Computed values

| Formula | System | Method | Remark | ¹⁷O quadrupolar coupling constant C_Q [MHz] | EFG asymmetry parameter η |
|---|---|---|---|---|---|
| amorphous InGaZnO4 (cooled at 270 K/ps) | O atom (neighbours Ga at 1.83 Å (which has 5 O), Zn at 1.90 Å (4 O), Zn at 1.94 Å (4 O); 3.6 Å from the defect) at an O vacancy holding one H (charge +1; as H on metal; the missing O was bonded to 2 In and 2 Ga; nearest metals Ga at 1.9 Å, In at 2.2 Å, Ga at 2.6 Å, In at 2.8 Å and In at 3.5 Å) | LAK on r2SCAN geometries | such values missed their lab check; a learned potential made the glass | 4.23 | 0.65 |